{"compound": "monoclinic TlInCl2F4", "space_group": "C2/m", "method": "PBEsol", "formation energy from the elements [eV per atom]": -1.71}